DFT results

At the r2SCAN+SOC level, Hg substituting for Zn (site 2 of 2) in Zr4NiZn3 [P4/mmm] (1 in 12) shows an average DOS within approximately ±0.4 eV of the Fermi level of 0.770 states/eV per atom.
According to DFT-LDA, Zn substituting for Cu in Hf4CuGaC2 [P-6m2] (1 in 4) has an average DOS within approximately ±0.4 eV of the Fermi level of 0.506 states/eV per atom.
At the optB88-vdW level, a neutral Pt vacancy (site 3 of 3) in Ca2Pt4AgGa3 [P-4m2] (40-atom cell) shows an average DOS within approximately ±0.4 eV of the Fermi level of 0.363 states/eV per atom.
At the HISS level, a neutral Co-on-Ta antisite defect (CoTa) in AlCoIrTa [P4mm, tetragonal] (32-atom cell) shows an average DOS within approximately ±0.4 eV of the Fermi level of 0.285 states/eV per atom.